{"formula": "zinc-blende silicon carbide", "case": "substitutional Re on the C site, +1 charge state with 2 unpaired electrons, Re displaced from the lattice site on relaxation", "xc": "r2SCAN", "interatomic distance from Re to each of its 3 nearest Si among the neighbours of Re and of its original site [angstrom]": 2.22, "Re–Si stretching force constant for the 3 nearest Si atoms among the neighbors of Re and of its initial site [eV/Å²]": 20.0, "interatomic distance from Re to each of its 3 nearest C among the neighbours of Re and of its original site [angstrom]": 2.36, "Re–C stretching force constant for the 3 nearest C atoms among the neighbors of Re and of its initial site [eV/Å²]": 3.7, "interatomic distance between Re and the 4th nearest of the silicon atoms neighboring it or its starting position [angstrom]": 2.63, "stretching constant k(Re–Si) for the 4th nearest Si among atoms neighboring Re or its starting site [eV/Å²]": 1.8}